{"compound": "decomposition of surface-bound SiFN(CH3)2 to surface-bound N(CH3)2 and SiF on silicon-terminated CoSi2(111)", "method": "RPBE//rev-vdW-DF2", "activation barrier relative to the adsorbed reactant [eV]": 0.28}
{"compound": "the reaction CH3CO* → CH3C* + O* on Ir(111)", "method": "optB88-vdW//rev-vdW-DF2", "remark": "the same calculation in rev-vdW-DF2 missed its lab check", "activation barrier relative to the adsorbed reactant [eV]": 1.51}